Calculated properties

C₆Br₄O₆Ru₂ (C2/m), +3.6% shear deformation between [100] and [010] by r²SCAN0+SOC => calculated band-gap energy 4.46 eV
CoNi₂Cu₂Al₅ (P4mm) by PBEsol (remark: without LO-TO splitting) => ω_max(Γ) 394 cm^-1
NiAuIn (Imma), +0.8% uniaxial strain along [010] by r2SCAN => maximum distance from Au to its first-shell neighbors 3.349 Å, mean lateral strain ε_lat -0.274 %
NaFeH₃ (P6₃/mmc), ++−− spin pattern by HSE06 => maximum site-projected spin moment 0.000 μB
NiCu₆ (Fmmm) by PBEsol => electronic density of states near the Fermi level (within about 0.2 eV) 0.428 states/eV per atom
Sc₂Ti₂BiSb (I4mm) by r2SCAN => electronic density of states near the Fermi level (within about 0.4 eV) 1.056 states/eV per atom
TiBr₂I₂ (Cmmm), +1.8% shear deformation between [001] and [100] by HSE06+D3 (remark: doubtful) => electron band mass 0.67 m_e
Ca2LaPt2PdGa3 (Amm2), at 6 GPa by HSE12 => electronic density of states near the Fermi level (within about 0.2 eV) 0.388 states/eV per atom